formula & space group & case & theory & remark & result \\
\hline
Pb(NH3)6²⁺ (aq) & - & distorted pentagonal pyramidal, singlet & ωB97M-V/SMD//B3LYP-D4 with no outer waters & - & HOMO energy -9.296 eV; LUMO energy (may be a diffuse state) 0.595 eV; continuum solvation energy -755.0 kJ/mol; dipole moment (about the center of mass) 6.18 D \\
zinc-blende ZnSe & F-43m & B on Zn's site, charge +1, no free-carrier scattering, 1e20 defects/cm³ & HSE06 (partly with r²SCAN force constants) + T-matrix and Boltzmann transport & the same calculation in r2SCAN missed its lab check on dopants that give free carriers; the defect's scattering is probably a little low & lattice thermal conductivity at 200 K 20.2 W/(m K); lattice thermal conductivity at 400 K 10.4 W/(m K); lattice thermal conductivity at 600 K 6.69 W/(m K) \\
tetragonal Ti2CN & I41/amd & ruthenium interstitial defect (Ru_i), ordered phase of the alloy & optB86b-vdW on r²SCAN geometries & not checked against measurements & solution energy (against bulk Ru) 8.81 eV \\
the gas-phase reaction Rh(Me-amd)(C2H4)2 + H2 → RhH(C2H4)2 + HMe-amd & - & Me-amd: N,N'-dimethylacetamidinato & ωB97M-V//PBE0-D3(BJ) & not checked against measurements & reaction enthalpy at 298 K 86.3 kJ/mol; Gibbs energy of reaction at 298 K and 1 bar 67 kJ/mol; Gibbs energy of reaction at 500 K and 1 bar 53 kJ/mol; Gibbs energy of reaction at 700 K and 1 bar 40 kJ/mol \\
amorphous InGaZnO4 (a-InGaZnO4) & - & O atom (neighbours Ga at 1.87 Å (which has 4 O), In at 2.16 Å (5 O), Zn at 2.26 Å (5 O), In at 2.34 Å (5 O); 2.39 Å from the defect) at an O vacancy (charge +2; the missing O was bonded to 3 In and 1 Zn; nearest metals Zn at 1.7 Å, In at 2.2 Å, In at 2.3 Å, Ga at 3.1 Å and Ga at 3.3 Å) & r²SCAN ΔSCF & not checked against measurements; a learned potential made the glass; includes a lasting rearrangement of the glass; without the cell's charged background, about 0.2 eV higher per unit of positive charge & core-level O 1s binding-energy shift (relative to its element's mean in the defect-free film) 0.22 eV \\
amorphous In-Ga-Zn oxide (In:Ga:Zn = 1:1:2) & - & Zn atom (bonded to 4 O; 2.97 Å from the defect) at interstitial H (charge -1; as H on metal; nearest metals Ga at 1.6 Å, Zn at 2.1 Å, Zn at 3.0 Å, In at 3.2 Å and Zn at 3.3 Å) & r2SCAN meta-GGA & such values missed their lab check; a learned potential made the glass; usually not the lowest form at this charge; includes a lasting rearrangement of the glass & quadrupole coupling C_Q of ⁶⁷Zn -16.6 MHz; field-gradient asymmetry η 0.82 \\
one Li atom on free-standing monolayer 1H-NbS2 with one S vacancy in the upper face & - & where it lands from above, in a periodic sheet of 47 atoms & rev-vdW-DF2 & - & work function (on the atom's side) 5.35 eV \\
pristine (100) surface of TiN & - & tricarbonyl(trimethylenemethane)ruthenium adsorbed on a full inhibitor layer of ethanol (bound by EtOH → C2H5O* + ½ H2; 6.7 per nm²), 1.78 nm² surface unit cell, gas-phase pressure of 10 Pa & transition-state theory on optB88-vdW//r²SCAN+rVV10 & not checked against measurements; its electronic state is in doubt; with estimated vibrations & log10 of the equilibrium fractional coverage by the intact molecule, ignoring reactions (250 °C) -9.4 \\
decomposition of surface-bound CH3C(CH)CH3 to surface-bound CH3C(C)CH3 and hydrogen adatom on Rh(111) & - & - & rev-vdW-DF2 & not checked against measurements & reaction energy (each species adsorbed separately) -0.51 eV \\
ZnO (wurtzite), Mg content 16.7% of cation sites & - & uniform switching path through layered-hexagonal, (0001) film, ε_biax = -2%, one quasirandom Zn40Mg8O48 cell & DFT-LDA & - & spontaneous polarization (half the charge switched along c) 95.8 μC/cm² \\
H-covered 4H-SiC(000-1) with bilayer steps, apart from the reacting sites & - & reaction GeH4(g) → GeH3* + H* (dissociative adsorption; GeH3 goes to the C atom and H to the Si atom) at an atom of a step's edge and a top atom bonded to it (bare Si and bare C), 2.62 nm² supercell & rev-vdW-DF2//r²SCAN+rVV10 & not checked against measurements & adsorption energy before reaction (negative if bound) -0.34 eV; reaction energy (from the separated reactants to the product) -2.74 eV \\
amorphous SiO2 with 4.1 OH per nm² & - & reaction O-H* + SiMe3(NC4H8) → O-SiMe2(NC4H8)* + CH4 (first ligand exchange), 1.45 nm² cell & HSE06-D3(BJ)//r²SCAN+rVV10 & not checked against measurements; one patch of a glass that a learned potential made; the reference surface relaxed to a lower form & adsorption energy before reaction (negative if bound) -1.22 eV; reaction energy (from the separated reactants to the separated products) -1.80 eV; reaction energy (from the separated reactants to the separated products, at the best site found) -2.31 eV; reaction energy (from the separated reactants to the adsorbed products, before desorption) -1.93 eV; desorption energy of the gaseous product 0.13 eV \\
polar Pca2₁ phase of HfO2 with 6.25 cat.% Al and F on 3.12% of anion sites & - & at zero stress, single quasirandom Hf30Al2O62F2 supercell without domain walls, tensor axes: 1 long axis, 3 along P (P = 0 in fluorite) & HSE06 hybrid DFT & not checked against measurements & elastic constant C44 84 GPa; elastic constant C55 69 GPa; elastic constant C66 115 GPa \\
orthorhombic TiSi2 & Fddd & indium-for-titanium substitution (InTi), axes labelled so that c > b > a & PBEsol + defect scattering theory & not checked against measurements & residual resistivity in the dilute limit (averaged over directions) 39.2 μΩ cm per at.% \\
gaseous ZrCpMe2 & - & name: (cyclopentadienyl)dimethylzirconium & r²SCAN-D4//ωB97X-D3(BJ) & not checked against measurements & vertical ionization energy 6.17 eV; adiabatic ionization energy 5.87 eV; vertical electron affinity 0.15 eV \\
diamond cubic Si & Fd-3m & Au on Si's site next to interstitial H, net spin 2 μB at charge 0 and 1 μB at charge -1 & HISS & the spin is unsure; such values missed their lab check & vertical emission energy if radiative (electron capture at charge 0) 0.41 eV; vertical photoionization energy (electron release from charge -1) 0.84 eV; vertical emission energy if radiative (hole capture at charge -1) 0.59 eV; vertical photoionization energy (hole release from charge 0) 1.02 eV \\
gas-phase dissociation Ru(EtCp)Me(CO) → Ru(EtCp)(CO) + CH3 & - & - & ωB97M-V//ωB97X-D3(BJ) & not checked against measurements & bond dissociation energy at 0 K 2.52 eV \\
cubic RuAl & Pm-3m & fluorine-for-aluminum substitution (FAl) & r²SCAN + defect scattering theory & not checked against measurements & residual resistivity in the dilute limit 5.93 μΩ cm per at.% \\
amorphous indium gallium oxide with an atomic In:Ga ratio of 1:1 & - & O atom (bonded to 2 In and 1 Ga; 3.02 Å from the defect) at an O vacancy holding one H (charge -1; as H on metal; the missing O was bonded to 2 In and 1 Ga; nearest metals Ga at 1.7 Å, In at 2.3 Å, In at 2.4 Å, Ga at 3.1 Å and In at 3.2 Å) & LAK on r²SCAN geometries & such values missed their lab check; a learned potential made the glass; metals trap two of the electrons, and in HSE06 such forms are almost never as stable as charge +1 & quadrupole coupling C_Q of ¹⁷O 5.35 MHz \\
amorphous Al2O3 with 7.2 OH/nm² & - & reaction O-H* + MoCl5 → O-MoCl4* + HCl at a full inhibitor layer of benzenethiol (bound by PhSH + OH* → C6H5S* + H2O; 2.7 per nm²), surface cell area 1.11 nm² & r²SCAN+rVV10 & not checked against measurements; one patch of a glass that a learned potential made; the separated products may be too high; the slab has a lower form & reaction energy (from the separated reactants to the separated products) -1.07 eV \\
antiparallel BL PtS2 in the AbC AcB → AbC BaC sliding transition & - & εxx = εyy = +4%, atomic planes listed from the bottom, A/B/C for anions and a/b/c for cations & optB86b-vdW & not checked against measurements & lattice constant (fixed at the lone layer's with this strain) 3.686 Å; change in the electrostatic potential step (vacuum above minus below) -196.3 mV; switchable 2D polarization (half the magnitude of the change in the vertical dipole per area) 0.869 pC/m; 2D elastic constant C11 of one layer 76.4 N/m; 2D elastic constant C12 of one layer 12.8 N/m \\
surface reaction CCCCO_ads → CCC_ads + CO_ads over Ru(10-11) & - & - & RPBE//rev-vdW-DF2 & not checked against measurements & reaction energy (each species adsorbed separately) -0.73 eV \\
vacant O site in amorphous In–Zn oxide (In:Zn = 2:1) & - & mean across sites & r2SCAN meta-GGA & a learned potential made the glass; not checked against measurements; the RPA puts such levels lower in energy; leaves out sites that trap nothing, so probably too deep for the whole film; some of its traps are shallow in r2SCAN, and may ionise in a larger cell & transition level below conduction band (+2/0) -0.70 eV; transition level below conduction band (+2/0, after any downhill hop at each charge) -0.79 eV; transition level below conduction band (+2/0, with both charges kept at one site) -0.53 eV \\
c-BN & - & Na_i migration, path: the lowest for long-range travel, charge +1 & DFT (PBEsol) & not checked against measurements & lowest principal value of the saddle's elastic dipole less the ground state's orientation average (positive if it expands the crystal) -20.1 eV; middle principal value of the saddle's elastic dipole less the ground state's orientation average (positive if it expands the crystal) 21.6 eV; highest principal value of the saddle's elastic dipole less the ground state's orientation average (positive if it expands the crystal) 21.6 eV \\
reaction MoCp(CO)2(NO)* → Mo(cyclo[CCHCHCHCH])(CO)2(NO)* + H* on Mo(111) & - & - & r²SCAN+rVV10//rev-vdW-DF2 & the same calculation in rev-vdW-DF2 missed its lab check; the barrier may be too low, as DFT didn't follow the whole path; it probably has a faster way to split & activation barrier from the adsorbed reactant 1.12 eV; energy of the transition state relative to the gas-phase reactant -5.11 eV \\
Ca-substituted polar orthorhombic HfO2 with Ca on 3.12% of cation sites and 1.56% of the O sites vacant to compensate it & - & epitaxially strained to the (001) plane of the polar phase at -3% biaxial strain, in its own lowest-energy orientation, single Hf31CaO63 SQS & DFT-LDA & not checked against measurements & energy relative to the polar Pca21 film -63.8 meV per formula unit \\
zincblende Ge0.5Si0.5 & - & phosphorus-for-germanium substitution (PGe) & DD-RSH-CAM & a further charge may be stable; this method missed its lab check & highest stable charge 1 e; lowest stable charge 0.00 e \\
gas-phase reaction Al(N(CH3)2)2(iPr-amd) → Al(CH3CH(CH3)NC(CH2)NCH(CH3)CH3)(N(CH3)2) + HN(CH3)2 & - & iPr-amd: N,N'-diisopropylacetamidinate & ωB97M(2)//PBE0-D3(BJ) & the same calculation in ωB97M-V missed its lab check on main-group barriers; the saddle lies below the separated products & activation enthalpy at 298 K (one step) 170.8 kJ/mol \\
β-Si3N4(0001) slab capped with 6.0 NH2/nm² and 6.0 NH/nm² & - & etch step (*N)2(*NH)SiCl + HF(g) → (*N)2SiClF···*NH2 (HF adding across the Si-N back bond (to *NH)), cell area 1.50 nm² & HSE06-D3(BJ)//r²SCAN+rVV10 & not checked against measurements & adsorption energy before reaction (negative if bound) -0.70 eV; reaction energy (from the separated reactants to the product) 0.35 eV; reaction energy (from the separated reactants to the product, at the best site found) 0.30 eV \\
amorphous MoO3 slab with a surface OH density of 4.1 per nm², modeling the native oxide on molybdenum & - & reaction O-H* + HfCl4 → O-HfCl3* + HCl at a full inhibitor layer of aniline (bound by aniline + OH* → C6H6N* + H2O; 2.7 per nm²), surface cell area 1.46 nm² & optB88-vdW//r²SCAN+rVV10 & not checked against measurements; a structure isn't fully relaxed; one patch of a glass that a learned potential made & reaction energy (from the separated reactants to the separated products) -0.78 eV \\
H⁻ formation from gaseous CHFI by electron-induced ion-pair dissociation, leaving CFI⁺ & - & - & CCSD(T)//ωB97X-D3(BJ) & not checked against measurements & thermochemical threshold energy at 0 K 11.89 eV \\
hexagonal PtPb & - & at the r2SCAN equilibrium geometry & DFT (PBEsol) & - & mean Fermi velocity 8.98 ×10⁵ m/s \\